ZrSnS4, sheet, +2.4% uniaxial strain in its plane, at right angles to a shortest lattice vector; DFT (LDA); E_vac − E_CBM: 6.6 eV